{"compound": "w-AlN", "system": "B–Sc complex (B_Al–Sc_Al), charge +1, Cs symmetry, local vibrational mode: the highest of 2, mainly a stretch of N-B", "method": "DFT-r2SCAN", "harmonic vibrational frequency shift on substituting ¹⁰B for the defect's ¹¹B [cm-1]": 32.0, "isotopic shift in harmonic frequency on replacing ¹⁴N with ¹⁵N at a site 1.48 Å from the defect's B [cm-1]": -9.0}
{"compound": "Sn_4 cluster on an h-BN monolayer", "system": "lowest-energy structure found, unreacted with the surface", "method": "rev-vdW-DF2", "remark": "the same calculation in r2SCAN+rVV10 missed its lab check", "binding energy per atom relative to isolated adatoms (positive = bound) [eV]": 1.95, "detachment energy of one atom to an isolated adatom [eV]": 3.25, "E_2 + E_2 − EN (adsorbed clusters, N the total number of atoms) [eV]": 3.87}
{"compound": "W on Mo's site beside an adatom of H in free-standing monolayer 2H-MoTe2", "method": "DFT-HSE06", "remark": "the same atoms are lower as another defect; not checked against measurements", "complex binding energy (neutral pair from neutral constituents, isolated defects minus complex) [eV]": 0.01}
{"compound": "α-cristobalite SiO2(101) slab bearing 4.9 single silanols (≡Si-OH) per square nanometer of surface", "system": "band of the bend of OH bonded to Si (mixed with the Si-O stretch of OH bonded to Si; motion of the slab's own bonds; one mode per cell) at the reacting site before the step O-H* + Hf(MeCp)2Me(OMe) → O-Hf(MeCp)2(OMe)* + CH4, lateral cell size 1.6 nm²", "method": "r2SCAN+rVV10", "participation of the named motion in the band [%]": 61}
{"compound": "c-Si", "system": "interstitial Ru, spin-polarized, total moment 1 μB at charge state +1 and 2 μB at charge state 0", "method": "DD-r2SCAN", "remark": "such values missed their lab check", "ΔE_rel at q = +1, initial geometry q = 0 [eV]": 0.02, "HR factor, q = +1, starting at the q = 0 geometry": 1.1, "effective harmonic phonon energy of the q = +1 potential energy curve in the +1/0 configuration coordinate diagram [meV]": 22, "ΔE_rel at q = 0, initial geometry q = +1 [eV]": 0.02, "HR factor, q = 0, starting at the q = +1 geometry": 1.1, "effective harmonic phonon energy of the q = 0 potential energy curve in the +1/0 configuration coordinate diagram [meV]": 22}
{"compound": "MgO", "space_group": "Fm-3m", "system": "Ni on Mg's site, charge +2, atom: O with 1 Ni at 1.93 Å and 5 Mg at 2.12 to 2.35 Å, 1.9 Å from the defect", "method": "HSE06 ΔSCF on r2SCAN geometries", "remark": "such values missed their lab check", "O 1s BE shift vs. pristine crystal [eV]": 1.27}
{"compound": "c-In2O3", "system": "F–H complex (F_i–H_i), spin-polarized, total moment 1 μB at charge state +1 and 0 μB at charge state 0", "method": "HISS", "remark": "from an extrapolated curve; such values missed their lab check", "ΔE_rel at q = +1, initial geometry q = 0 [eV]": 0.99, "HR factor, q = +1, starting at the q = 0 geometry": 34}
{"compound": "polar o-phase (Pca21) HfO2 (010) film with 6 layers of metal ions and vacuum on both sides", "system": "polar axis along c, 1 HCl adsorbed on each surface per 26 Å² cell", "method": "PBEsol on r2SCAN+rVV10 geometries", "remark": "not checked against measurements; the bare film is only metastable", "adsorption energy per HCl relative to the bare film (negative if favorable) [eV]": -1.939}
{"compound": "GeH4 + CH3C(O)OH → GeH3OC(CH3)(O) + H2 (gas-phase protonolysis)", "method": "PW6B95-D3(BJ)//ωB97X-D3(BJ)", "ΔH of reaction at 298 K [kJ mol⁻¹]": -24.1}
{"compound": "α-Al2O3", "system": "Si–Zn complex (Si_Al–Zn_Al), charge +1, C1 symmetry, atom: the defect's Si, with 6 O as neighbours", "method": "RPBE at r2SCAN's lattice", "ωE (stiffest axis, all other atoms clamped) [cm-1]": 540}
{"compound": "clean (110) surface of tantalum", "system": "Cl atom (in Cl4W; bonded to W, and to 3 Ta of the surface; one of 4 alike) of the adsorbed product of the step WCl5 → WCl4* + Cl*, at a coverage of 0.81/nm²", "method": "RPBE ΔSCF on r2SCAN+rVV10 geometries", "remark": "its lab check passed, but had no case like this; the product may have lower forms", "binding energy of the Cl 2p3/2 photoemission line (zero at the Fermi level, calibrated using one measured line) [eV]": 200.21}
{"compound": "NiCp(NO) adsorbed on Al/Ni-terminated NiAl(110) precovered with 22.4 Ni per nm²", "system": "simulation cell of 0.94 nm² in the surface plane", "method": "RPBE//rev-vdW-DF2", "remark": "the same calculation in rev-vdW-DF2 missed its lab check on clean surfaces; the surface itself rearranges; the layer rearranges into a higher form than its reference, and a lower one may exist; an adsorbed state may be short-lived; it binds differently on the clean surface", "change in adsorption energy relative to the clean surface (positive = weaker binding) [eV]": -2.18}